{"formula": "GaAl2P3", "sg": "Cc", "case": "C on P's site, site 4a at 0.38 0.25 0.63, in the growth that favours it most", "xc": "r²SCAN with HSE06 band edges", "charge-state 0 formation energy (EF at the VB maximum) [eV]": 2.23, "charge-state -1 formation energy (EF at the VB maximum) [eV]": 2.31}
{"formula": "Mo0.359W0.641S2", "sg": "R3m", "case": "random substitutional alloy", "xc": "HSE", "calculated Eg (with SOC) [eV]": 1.51, "calculated minimum direct band gap over the sampled k-points [eV]": 2.22, "calculated bowing parameter b of the energy gap [eV]": 0.11}
{"formula": "Zn3BeTe4", "sg": "P-43m", "case": "Be vacancy", "xc": "HSE", "transition level ε(−/2−) measured from the VBM [eV]": 0.43, "transition level ε(−/2−) measured down from the CBM [eV]": 2.35}
{"formula": "trigonal nickel manganese oxide NiMn2O6(0001) surface", "sg": "P-31m", "case": "outermost layer 3 O, subsurface 2 Mn", "xc": "r²SCAN", "work function φ [eV]": 8.15}